dissociation of adsorbed CNH$_2$ into CNH* and H* on Si-terminated TaSi$_2$(10$\bar{1}$2)
functional: rev-vdW-DF2
remark: the surface itself rearranges
N-H separation at the saddle point for the dissociating bond: 1.48 Å
magnitude of the imaginary vibrational wavenumber at the saddle point, slab kept rigid: 1375 1/cm
net charge on the adsorbate at the saddle point (Bader partitioning): -1.49 e
change in forward activation energy on including zero-point energy: -0.24 eV